Task: estimate the rigid-ion Morse (force field) result for octalithium stannate (Li₈SnO₆) [#185].
Answer: shear modulus (Hill average) 21.37 GPa, Young's modulus (Hill average) 59.92 GPa, elastic constant C11 125.3 GPa, elastic constant C12 100.9 GPa, elastic constant C13 75.72 GPa and elastic constant C33 164.5 GPa